Computed values

| Formula | Case | Theory | Maximum Cl-Mo-S angle [°] |
|---|---|---|---|
| gaseous MoCl5(SMe2)⁻ | triplet, anion of: pentachloro(dimethyl sulfide)molybdenum | ωB97X-D3(BJ) | 177 |